r2SCAN predicts that Sc₄MgIn₃ (#139) (no spin) has a ΔEf of -0.4 eV/atom.